Computed values

When AlIn2Au4Sr (R-3m) is calculated with r2SCAN, the shear modulus G is 12.8 GPa, the Young's modulus is 35.9 GPa, the Poisson's ratio ν is 0.41, the mass per unit volume is 10.7 g cm⁻³, the bulk modulus under hydrostatic loading is 60.4 GPa and the universal elastic anisotropy index is 2.9.
When SnMnNiSe3 (P21/m) is calculated with r2SCAN+rVV10, the magnetization M is 0.63 μB/atom.
When ZnPdY (Cmcm) is calculated with r2SCAN, the average volume per atom is 19.4 A^3/atom.
When TiULi2S4 (P2/m) is calculated with r2SCAN, the formation energy per atom is -1.67 eV/atom.
When Cu2Mg3 (P-3m1) is calculated with r2SCAN, the formation energy per atom is 0.00 eV/atom.
We ran r2SCAN on EuZn(OH)4·H2O (P-1) and found that its magnetization M is 0.53 μB/atom.
When C13H9CoN5O5 (C2/c) is calculated with r2SCAN+rVV10, the C11 is 130 GPa, the C12 is 24.1 GPa, the C13 is 26.3 GPa, the C22 is 77.0 GPa, the C23 is 22.1 GPa and the C33 is 35.5 GPa.
When InNi2Sr2 (Immm) is calculated with r2SCAN, the magnetization M is 0.03 μB/atom.